First-principles data

Formula  System  Theory  Remark  Result
gaseous SiCl2(PH3)  name: dichloro(phosphine)silicon  G0W0@ωB97X-D3(BJ)//ωB97X-D3(BJ)  -  binding energy of occupied level 7 (counted from the highest, with levels of like energy grouped) 15.5 eV; binding energy of occupied level 8 (counted from the highest, with levels of like energy grouped) 16.5 eV
gaseous HfF4(py)  name: tetrafluoro(pyridine)hafnium  G0W0@ωB97X-D3(BJ)//ωB97X-D3(BJ)  not checked against measurements  binding energy of occupied level 7 (counted from the highest, with levels of like energy grouped) 14.3 eV; binding energy of occupied level 8 (counted from the highest, with levels of like energy grouped) 14.8 eV; binding energy of occupied level 9 (counted from the highest, with levels of like energy grouped) 15.1 eV; binding energy of occupied level 10 (counted from the highest, with levels of like energy grouped) 15.4 eV; binding energy of occupied level 11 (counted from the highest, with levels of like energy grouped) 15.7 eV; binding energy of occupied level 12 (counted from the highest, with levels of like energy grouped) 16.1 eV
gaseous tBuCOOH  name: pivalic acid  G0W0@ωB97X-D3(BJ)//ωB97X-D3(BJ)  -  binding energy of occupied level 7 (counted from the highest, with levels of like energy grouped) 15.0 eV; binding energy of occupied level 8 (counted from the highest, with levels of like energy grouped) 15.1 eV; binding energy of occupied level 9 (counted from the highest, with levels of like energy grouped) 16.0 eV; binding energy of occupied level 10 (counted from the highest, with levels of like energy grouped) 16.8 eV; binding energy of occupied level 11 (counted from the highest, with levels of like energy grouped) 18.8 eV
gaseous MoCl3I  name: trichloroiodomolybdenum  G0W0@ωB97X-D3(BJ)//ωB97X-D3(BJ)  not checked against measurements  binding energy of occupied level 7 (counted from the highest, with levels of like energy grouped) 12.7 eV; binding energy of occupied level 8 (counted from the highest, with levels of like energy grouped) 13.0 eV; binding energy of occupied level 9 (counted from the highest, with levels of like energy grouped) 13.8 eV; binding energy of occupied level 10 (counted from the highest, with levels of like energy grouped) 14.0 eV; binding energy of occupied level 11 (counted from the highest, with levels of like energy grouped) 21.4 eV; binding energy of occupied level 12 (counted from the highest, with levels of like energy grouped) 25.1 eV
gaseous PtCl2  name: platinum dichloride  G0W0@ωB97X-D3(BJ)//ωB97X-D3(BJ)  not checked against measurements  binding energy of occupied level 7 (counted from the highest, with levels of like energy grouped) 12.9 eV; binding energy of occupied level 8 (counted from the highest, with levels of like energy grouped) 13.2 eV; binding energy of occupied level 9 (counted from the highest, with levels of like energy grouped) 13.2 eV; binding energy of occupied level 10 (counted from the highest, with levels of like energy grouped) 14.7 eV; binding energy of occupied level 11 (counted from the highest, with levels of like energy grouped) 15.8 eV; binding energy of occupied level 12 (counted from the highest, with levels of like energy grouped) 16.3 eV
gaseous Ni(acac)2  name: bis(acetylacetonato)nickel  G0W0@ωB97X-D3(BJ)//ωB97X-D3(BJ)  not checked against measurements; a ground state's spin is unsure; spin-contaminated  binding energy of occupied level 7 (counted from the highest, with levels of like energy grouped) 10.0 eV; binding energy of occupied level 8 (counted from the highest, with levels of like energy grouped) 10.4 eV; binding energy of occupied level 9 (counted from the highest, with levels of like energy grouped) 10.8 eV; binding energy of occupied level 10 (counted from the highest, with levels of like energy grouped) 11.9 eV; binding energy of occupied level 11 (counted from the highest, with levels of like energy grouped) 12.1 eV; binding energy of occupied level 12 (counted from the highest, with levels of like energy grouped) 12.6 eV
gaseous FeI(CO)4  name: tetracarbonyliodoiron  G0W0@ωB97X-D3(BJ)//ωB97X-D3(BJ)  not checked against measurements  binding energy of occupied level 7 (counted from the highest, with levels of like energy grouped) 9.4 eV; binding energy of occupied level 8 (counted from the highest, with levels of like energy grouped) 9.9 eV; binding energy of occupied level 9 (counted from the highest, with levels of like energy grouped) 9.9 eV; binding energy of occupied level 10 (counted from the highest, with levels of like energy grouped) 10.0 eV; binding energy of occupied level 11 (counted from the highest, with levels of like energy grouped) 10.1 eV; binding energy of occupied level 12 (counted from the highest, with levels of like energy grouped) 10.3 eV
gaseous BBr3(py)  name: tribromo(pyridine)boron  G0W0@ωB97X-D3(BJ)//ωB97X-D3(BJ)  -  binding energy of occupied level 7 (counted from the highest, with levels of like energy grouped) 12.4 eV; binding energy of occupied level 8 (counted from the highest, with levels of like energy grouped) 12.8 eV; binding energy of occupied level 9 (counted from the highest, with levels of like energy grouped) 13.5 eV; binding energy of occupied level 10 (counted from the highest, with levels of like energy grouped) 14.5 eV; binding energy of occupied level 11 (counted from the highest, with levels of like energy grouped) 14.9 eV; binding energy of occupied level 12 (counted from the highest, with levels of like energy grouped) 15.6 eV
gaseous HfF4(PH3)  name: tetrafluoro(phosphine)hafnium  G0W0@ωB97X-D3(BJ)//ωB97X-D3(BJ)  not checked against measurements  binding energy of occupied level 7 (counted from the highest, with levels of like energy grouped) 15.9 eV; binding energy of occupied level 8 (counted from the highest, with levels of like energy grouped) 22.5 eV; binding energy of occupied level 9 (counted from the highest, with levels of like energy grouped) 35.5 eV; binding energy of occupied level 10 (counted from the highest, with levels of like energy grouped) 36.2 eV
gaseous BMe2  name: dimethylboron  G0W0@ωB97X-D3(BJ)//ωB97X-D3(BJ)  not checked against measurements  binding energy of occupied level 7 (counted from the highest, with levels of like energy grouped) 15.1 eV; binding energy of occupied level 8 (counted from the highest, with levels of like energy grouped) 15.5 eV; binding energy of occupied level 9 (counted from the highest, with levels of like energy grouped) 22.5 eV; binding energy of occupied level 10 (counted from the highest, with levels of like energy grouped) 23.3 eV
gaseous SrCp  name: (cyclopentadienyl)strontium  G0W0@ωB97X-D3(BJ)//ωB97X-D3(BJ)  not checked against measurements  binding energy of occupied level 7 (counted from the highest, with levels of like energy grouped) 17.6 eV; binding energy of occupied level 8 (counted from the highest, with levels of like energy grouped) 22.0 eV; binding energy of occupied level 9 (counted from the highest, with levels of like energy grouped) 26.4 eV
gaseous MnO2  name: manganese dioxide  G0W0@ωB97X-D3(BJ)//ωB97X-D3(BJ)  not checked against measurements  binding energy of occupied level 7 (counted from the highest, with levels of like energy grouped) 14.1 eV; binding energy of occupied level 8 (counted from the highest, with levels of like energy grouped) 14.3 eV; binding energy of occupied level 9 (counted from the highest, with levels of like energy grouped) 14.6 eV; binding energy of occupied level 10 (counted from the highest, with levels of like energy grouped) 15.6 eV; binding energy of occupied level 11 (counted from the highest, with levels of like energy grouped) 28.3 eV; binding energy of occupied level 12 (counted from the highest, with levels of like energy grouped) 29.0 eV